| formula | system | method | remark | result |
|---|---|---|---|---|
| elementary step CC(O)O* + * → CO2* + C* on Ru(0001) | - | RPBE//rev-vdW-DF2 | not checked against measurements | ΔEr (each adsorbed species calculated separately) -0.05 eV |
| bare (110) face of tungsten | reaction HfCp(OMe)3 → HfC8H12O3* + H* + H* (in which further bonds part too; HfCp(OMe)3 = (cyclopentadienyl)trimethoxohafnium), 1.13 nm² supercell | r2SCAN+rVV10 | not checked against measurements; other bonds change too | reaction energy from the separated reactants to the adsorbed products -6.22 eV |